compound	space group	system	theory	remark	result
BeCdHgTe3	Cm, monoclinic	(0 1 0) slab, film 10.9 angstroms in thickness	DFT (PBEsol)	-	CBM depth below vacuum 3.81 eV
In2Ga3P4As	Imm2, orthorhombic	neutral vacant P site (VP) (site 2 of 4), 30-atom host supercell, chemical potentials taken from the elemental phases	DFT-LDA	doubtful: it includes the strain energy of another functional's geometry	E_f 2.46 eV
CaZn	P6_3/mmc, hexagonal	-	rev-vdW-DF2	-	DOS within ~0.4 eV of E_F 0.721 states/eV per atom
ordered V3As0.5P0.5	Pm-3, cubic	-	r2SCAN meta-GGA	-	cell volume per atom 12.6 Å^3/atom
IrCo4Al5	P4/mmm	(110) surface, 8.1 Å film	MACE-MPA-0 (machine-learned potential)	-	surface energy per unit area 2.04 J m⁻²
ZrTeS4	P2/m, monoclinic	sheet, 1 layer thick	HISS+SOC	-	calculated electronic band gap 1.86 eV
AlB2-type vanadium diboride	P6/mmm, hexagonal	-	DFT-LDA	-	DOS within ~0.4 eV of E_F 0.406 states/eV per atom
CaCu3	R-3m	(11-20) surface, 6.2 Å film	r2SCAN meta-GGA	-	calculated electronic band gap 0.00 eV